Ba4MnSn3O12 [Im-3m] was studied in r2SCAN+U, where its ΔHf equals -2.5 eV/atom.
Within r2SCAN+rVV10, Fr₂AuBr₇ [I4/mmm, tetragonal] is found to have a ΔHf of -1.0 eV/atom.